First-principles data

Within r2SCAN, As_Ga near the Al₂O₃/As-terminated GaAs(001) interface (5.2 Å into the GaAs from interface 2, the lower As-terminated (001) face of GaAs against Al2O3, at a site bonded to 4 As, Fermi level at the VBM of GaAs, against grey As and α-Ga) (remark: one site in one model; not checked against measurements) is found to have an E_form(q = +2) of 1.86 eV, an E_form(q = +1) of 1.92 eV and an E_form(q = 0) of 2.32 eV.